DFT results

According to r²SCAN-L, ScSb3Se4S2 (space group Pm) has an electron effective mass m* of 0.35 m₀.
At the r²SCAN level, AcCsTeSe (space group R3m) ([11-20] axis strained uniaxially by +0.5%) shows a unit-cell edge length a of 4.737 angstrom, a c of 26.40 angstrom, a theoretical density of 5.483 g cm⁻³, an average nearest-neighbor distance of 3.350 angstrom, a minimum first-shell coordination distance d_min of Te of 3.346 angstrom and a first-shell Te bond distance (max.) of 3.349 angstrom.
According to HISS, MgRuNiAl (space group F-43m) has an average volume per atom of 13 A^3/atom.
According to HSE, Li5Mg (space group P-62m) (same cell size and shape as MgSn5) has a calculated VBM–CBM gap of 0.0 eV.
At the HSE12 level, CoPt2Ni (space group P2/m) shows a D(E) averaged from about 0.2 eV below to about 0.2 eV above E_F of 0.283 states/eV per atom, a degree of spin polarisation around E_F of -9.41 %, a G_H of 103.3 GPa, a modulus of elasticity (Hill average) of 265.3 GPa, a largest atomic spin magnetic moment of 2.294 Bohr magnetons and an isotropic Poisson ratio (VRH) of 0.284.
At the rVV10 level, 1T-VSe2 (space group P-3m1) (-2% uniaxial strain along [0001]) shows a minimum optical phonon frequency ω_min at the Γ point (imaginary modes negative) of 136.8 cm⁻¹.
According to GGA-PBEsol, Sc2Mg3 (space group R-3m) (remark: without LO-TO splitting) has an ω_max(Γ) of 238 cm⁻¹.
At the HSE level, ZnRhIrTa (space group I-4m2) ([001] axis strained uniaxially by -0.75%) shows a calculated VBM–CBM gap of 0.0 eV.
At the r²SCAN+D3(BJ)-ATM level, CaSr5O6 (space group C2/m) shows a formation energy of -3.1 eV/atom.
At the HSE level, BeCu2SiS4 (space group I-42m) shows an average volume per atom of 17 A^3/atom.
At the r²SCAN+D3(BJ) level, WSeTe (space group C2/m) (-1% biaxial strain parallel to (100)) shows a first-shell Te bond distance (max.) of 2.815 angstrom and an out-of-plane strain ε_⊥ for the (100) orientation of 0.927 %.
According to GGA-PBEsol, PdNiSn4 (space group R-3m) has a minimum optical phonon frequency ω_min at the Γ point (imaginary modes negative) of 62.49 cm⁻¹.